Simulation summary

Q: What does DFT-r2SCAN give for an O atom (bonded to 3 Ga; 3.80 Å from the defect) at an O vacancy (charge 0; the missing O was bonded to 3 Ga; nearest metals Ga at 1.5 Å, Ga at 1.7 Å, Ga at 1.9 Å, Ga at 3.6 Å and Ga at 3.6 Å) in indium gallium oxide (amorphous, 1 In per 5 Ga) (remark: not checked against measurements; a learned potential made the glass; with the core hole its sign may differ)?
A: The O 1s XPS binding energy shift (initial-state approximation) referenced to the mean of all O sites in the defect-free film is 0.49 eV and the initial-state contribution to the O 1s binding energy shift, referenced to the same atom with no defect present is -0.09 eV.